Calculated properties

Task: estimate the HSE06 result for the (001) face of pyrite-type lead dioxide (10.8 Å thick film).
Answer: EA 7.66 eV

Q: What does LDA give for a (100) thin film of RbIn4I5 (roughly 11 Å in thickness, a {310} face of the cubic parent, outermost indium substituted with gold)?
A: The EA is 3.50 eV.

Q: What does HSE03 give for the (110) surface of BeCdO2 in I-42d (4.9 Å film)?
A: The EA is 3.35 eV.

Q: What does PBEsol give for the (110) face of β-barium hexafluorozirconate (6.3 Å thick film)?
A: The EA is 1.67 eV.

Q: What does r2SCAN give for the (10-10) face of Cs3ClBr2 in P-3m1, No. 164 (13.0 Å thick film)?
A: The EA is 1.26 eV.

Task: estimate the r2SCAN result for the (100) surface of In4GaP4Sb in Imm2 (4.2 Å film).
Answer: EA 4.01 eV

Task: estimate the HISS result for a 2D sheet of InNbO3.
Answer: EA 2.84 eV

Task: estimate the PBEsol result for the (100) face of Pb3Sn2S4Se in I4mm, No. 107 (8.3 Å thick film).
Answer: EA 3.54 eV

Task: estimate the r2SCAN result for the (10-11) face of hexalithium uranate (Li6UO6) in R-3m, No. 166 (5.2 Å thick film).
Answer: EA 2.52 eV

Q: What does LDA give for the (10-10) face of Rb2NaRhCl6 in P-3m1, No. 164 (12.0 Å thick film)?
A: The EA is 3.65 eV.

Q: What does r2SCAN give for the (110) face of VGeO4 in I41md, No. 109 (8.9 Å thick film)?
A: The EA is 5.86 eV.

Q: What does r2SCAN give for the (100) surface of Ca3Ag2F8 in P2/m (6.7 Å film)?
A: The EA is 3.45 eV.

Task: estimate the r2SCAN result for the (110) face of Sn2Zr3Se8 in C2/m, No. 12 (13.3 Å thick film).
Answer: EA 4.51 eV

Q: What does r2SCAN give for a vanadium-on-Ti substitution in a sheet of titanium dibromide (TiBr2) (doped with 25% vanadium) (remark: doubtful: the cells may be in different spin or electronic states, so their differences needn't come from the stated change)?
A: The EA is 3.73 eV.

Task: estimate the HSE06 result for the (110) face of K3BP2 in C2/c, No. 15 (6.2 Å thick film).
Answer: EA 1.39 eV

Task: estimate the LDA result for a (11-20) thin film of GaAl3P3As (approximately 10 Å thick, indexed in the ordered unit cell, with N on the outermost As sites).
Answer: EA 3.95 eV